DFT results

formula; system; theory; remark; nuclear quadrupole coupling constant C_Q of ⁷¹Ga [MHz]; asymmetry ηQ of the quadrupole coupling tensor
InGaZnO4 (amorphous, quench rate = 270 K/ps); "Ga atom (bonded to 4 O; 3.08 Å from the defect) at an O vacancy (charge +2; the missing O was bonded to 2 In and 1 Zn; nearest metals Zn at 2.0 Å, In at 2.0 Å, In at 2.6 Å, Ga at 3.1 Å and Ga at 3.2 Å)"; DFT (r2SCAN); "such values missed their lab check; a learned potential made the glass"; 17.3; 0.55